Simulation summary

| Crystal | Space group | System | Theory | Result |
|---|---|---|---|---|
| PrPdBi | F-43m | (100) surface | DFT-r2SCAN | WF 3.46 eV |
| orthorhombic ScNi₅P₂ | #71 | - | DFT-r2SCAN | heat of formation -0.71 eV per atom |